Simulation summary

We ran MACE-MPA-0 (machine-learned potential) on hexagonal W3V2C2N3 (P-6m2, #187) and found that its formation energy is -0.3 eV/atom.
When monoclinic HgCu2SiSeS3 (Cm, #8) is calculated with r2SCAN meta-GGA, the formation energy is -0.5 eV/atom.
We ran GGA-PBEsol on rhombohedral Ga2Ag6Ca3Sr (R3m, #160) and found that its formation energy is -0.3 eV/atom.
When Be4Te3O (P-43m) is calculated with GGA-PBEsol, the formation energy is -0.6 eV/atom.
When rhombohedral Sn2CuSb (R-3m, #166) is calculated with DFT-LDA, the formation energy is 0.1 eV/atom.
We ran rev-vdW-DF2 on monoclinic Rh3YLa2C6 (C2, #5) (remark: doubtful: it includes the strain energy of another functional's geometry) and found that its formation energy is -0.3 eV/atom.
When LiC2N2Br (C2/m) is calculated with GGA-PBEsol, the formation energy is 0.2 eV/atom.
We ran DFT-LDA on Mg3Sn3Zn2O8 (P4mm) (remark: doubtful: it includes the strain energy of another functional's geometry) and found that its formation energy is -1.8 eV/atom.
We ran SevenNet-l3i5 (machine-learned potential) on monoclinic AuNa4Br2Cl (P2/m, #10) and found that its formation energy is -1.3 eV/atom.
When trigonal Ag2Pt3 (P-3m1, #164) is calculated with r²SCAN+SOC, the formation energy is 0.0 eV/atom.
When hexagonal ordered W0.2Mo0.8C (P-6m2, #187) is calculated with optB86b-vdW, the formation energy is -0.2 eV/atom.
When orthorhombic InCu2Ca (Pmma, #51) is calculated with SevenNet-l3i5 (machine-learned potential), the formation energy is -0.2 eV/atom.